We ran optB88-vdW//r2SCAN+rVV10 on the reaction [C2H3O2]* + MoOCl4 → Cl* + [C2H3O2]MoOCl3* at a full inhibitor layer of acetic acid (bound by AcOH → C2H3O2* + ½ H2; 5.6 per nm²) on clean TiN (100) facet (slab cell with a surface area of 1.78 nm²) (remark: not checked against measurements; an unconfirmed saddle) and found that its transition-state level, with the zero of energy at the separated reactants is 0.22 eV. When an S vacancy near the interface of amorphous SiO2 on monolayer MoS2 (1.5 Å into the monolayer MoS2 from interface 1) is calculated with HSE06+D3(BJ) (remark: one site in one model; shallow levels aren't counted; includes a wider rearrangement of the stack; a broken-symmetry spin state), the stable defect charge at EF = EV of 1L-MoS₂ is 0.00 e and the ground-state defect charge q with εF at the monolayer MoS₂ conduction-band minimum is -1 e.